Computed values

Formula & Case & Method & Remark & Si 2p core-level shift relative to the same atom in the defect-free structure [eV] & Si 2p initial-state shift referenced to the same atom without the defect [eV] & Final-state term of ΔE$_B$(Si 2p) relative to the same atom in the defect-free model [eV] \\
\hline
crystalline Si(001) with a nitrided SiO$_2$ overlayer & Si atom (bonded to 1 F at 1.58 Å and 3 O at 1.61 Å; bonded to the added F; 5.7 Å into the amorphous SiO2 from the interface) at a Si dangling bond (backed by three O) with added F (charge 0; 5.6 Å into the amorphous SiO2 from the interface) in a stack & PBEsol ΔSCF on HSE06 geometries & atoms' shifts narrowly missed their lab check; one small model of the interface; the frozen core made Si's shifts 12% too large in test molecules & 0.95 & 0.74 & 0.21 \\